r²SCAN gives Ca₂AgP in P2₁/m a silver electric field gradient (V_zz) of 15.8 ×10²¹ V/m², a quadrupole asymmetry parameter for silver of 0.59, a phosphorus electric field gradient (V_zz) of -1.01 ×10²¹ V/m² and a quadrupole asymmetry parameter for phosphorus of 0.59.
r2SCAN+U+rVV10 gives Li₂CuPuCl₈ in P-1 a lithium electric field gradient (V_zz) of 0.079 ×10²¹ V/m², a quadrupole asymmetry parameter for lithium of 0.69, a Li quadrupolar coupling magnitude of 0.077 MHz, a Li NQR frequency ν_NQR (highest line) of 0.041 MHz, a copper electric field gradient (V_zz) of -15.1 ×10²¹ V/m² and a quadrupole asymmetry parameter for copper of 0.05.
r²SCAN predicts that Rh₅Ga₂Al in Pbam has a gallium electric field gradient (V_zz) of 3.40 ×10²¹ V/m², a quadrupole asymmetry parameter for gallium of 0.33, a Ga quadrupolar coupling magnitude of 14.1 MHz, a Ga NQR frequency ν_NQR (highest line) of 7.16 MHz, an aluminum electric field gradient (V_zz) of 1.06 ×10²¹ V/m² and a quadrupole asymmetry parameter for aluminum of 0.87.
r²SCAN predicts that Ba₄GeSb in Pnma has an antimony electric field gradient (V_zz) of -3.76 ×10²¹ V/m², a quadrupole asymmetry parameter for antimony of 0.83, a Sb quadrupolar coupling magnitude of 49.4 MHz and a Sb NQR frequency ν_NQR (highest line) of 13.4 MHz.
r²SCAN gives NaGdRe₄O₁₆·4H₂O in P-4n2 a sodium electric field gradient (V_zz) of 0.36 ×10²¹ V/m², a quadrupole asymmetry parameter for sodium of 0.00, a Na quadrupolar coupling magnitude of 0.913 MHz, a Na NQR frequency ν_NQR (highest line) of 0.456 MHz, a gadolinium electric field gradient (V_zz) of -9.65 ×10²¹ V/m² and a quadrupole asymmetry parameter for gadolinium of 0.62.
r2SCAN+rVV10 predicts that CsLaZnTe3 in Cmcm has a cesium electric field gradient (V_zz) of 1.77 ×10²¹ V/m², a quadrupole asymmetry parameter for cesium of 0.89, a Cs quadrupolar coupling magnitude of 0.147 MHz, a Cs NQR frequency ν_NQR (highest line) of 0.029 MHz, a lanthanum electric field gradient (V_zz) of 3.47 ×10²¹ V/m² and a quadrupole asymmetry parameter for lanthanum of 0.09.
r²SCAN gives TlAgO(SeO₄) in C2/c a thallium electric field gradient (V_zz) of -57.6 ×10²¹ V/m², a quadrupole asymmetry parameter for thallium of 0.06, a silver electric field gradient (V_zz) of -8.43 ×10²¹ V/m², a quadrupole asymmetry parameter for silver of 0.57, a selenium electric field gradient (V_zz) of -0.73 ×10²¹ V/m² and a quadrupole asymmetry parameter for selenium of 0.85.
r²SCAN predicts that BaLa₂Zn₃ in P4/mmm has a barium electric field gradient (V_zz) of -8.49 ×10²¹ V/m², a quadrupole asymmetry parameter for barium of 0.00, a Ba quadrupolar coupling magnitude of 48.5 MHz, a Ba NQR frequency ν_NQR (highest line) of 24.2 MHz, a lanthanum electric field gradient (V_zz) of 5.07 ×10²¹ V/m² and a quadrupole asymmetry parameter for lanthanum of 0.00.
r²SCAN gives Hf₃Cu₄Zn₂ in C2/m a zinc electric field gradient (V_zz) of 7.91 ×10²¹ V/m², a quadrupole asymmetry parameter for zinc of 0.05, a Zn quadrupolar coupling magnitude of 23.3 MHz and a Zn NQR frequency ν_NQR (highest line) of 7.00 MHz.
r²SCAN gives KThP₃O₁₀ in P2₁2₁2₁ a potassium electric field gradient (V_zz) of -1.83 ×10²¹ V/m², a quadrupole asymmetry parameter for potassium of 0.69, a K quadrupolar coupling magnitude of 2.67 MHz, a K NQR frequency ν_NQR (highest line) of 1.44 MHz, a thorium electric field gradient (V_zz) of -21.1 ×10²¹ V/m² and a quadrupole asymmetry parameter for thorium of 0.96.
r2SCAN+rVV10 predicts that C₁₉H₁₅FeNO₃ in P-1 has a nitrogen electric field gradient (V_zz) of -2.59 ×10²¹ V/m², a quadrupole asymmetry parameter for nitrogen of 0.02, a N quadrupolar coupling magnitude of 1.28 MHz, a N NQR frequency ν_NQR (highest line) of 0.964 MHz, an iron electric field gradient (V_zz) of 10.6 ×10²¹ V/m² and a quadrupole asymmetry parameter for iron of 0.21.
r²SCAN predicts that BaMnCuAs₂ in I-4m2 has an arsenic electric field gradient (V_zz) of -4.19 ×10²¹ V/m², a quadrupole asymmetry parameter for arsenic of 0.43, an As quadrupolar coupling magnitude of 31.5 MHz and an As NQR frequency ν_NQR (highest line) of 16.2 MHz.
r²SCAN gives Mn₄Se₂S₃ in C2/m a selenium electric field gradient (V_zz) of -4.68 ×10²¹ V/m² and a quadrupole asymmetry parameter for selenium of 0.22.
r²SCAN predicts that Pd4Pt4Cu in I4/mmm has a palladium electric field gradient (V_zz) of -3.40 ×10²¹ V/m², a quadrupole asymmetry parameter for palladium of 0.70, a Pd quadrupolar coupling magnitude of 54.3 MHz, a Pd NQR frequency ν_NQR (highest line) of 15.1 MHz, a copper electric field gradient (V_zz) of -0.75 ×10²¹ V/m² and a quadrupole asymmetry parameter for copper of 0.00.
r²SCAN gives chalcopyrite-type NaPN₂ a sodium electric field gradient (V_zz) of 1.57 ×10²¹ V/m², a quadrupole asymmetry parameter for sodium of 0.00, a Na quadrupolar coupling magnitude of 3.94 MHz, a Na NQR frequency ν_NQR (highest line) of 1.97 MHz, a phosphorus electric field gradient (V_zz) of 0.36 ×10²¹ V/m² and a quadrupole asymmetry parameter for phosphorus of 0.00.
r²SCAN predicts that La₆Co₂Ru in C2/m has a cobalt electric field gradient (V_zz) of -9.10 ×10²¹ V/m², a quadrupole asymmetry parameter for cobalt of 0.34, a Co quadrupolar coupling magnitude of 92.4 MHz, a Co NQR frequency ν_NQR (highest line) of 19.6 MHz, a ruthenium electric field gradient (V_zz) of -4.60 ×10²¹ V/m² and a quadrupole asymmetry parameter for ruthenium of 0.28.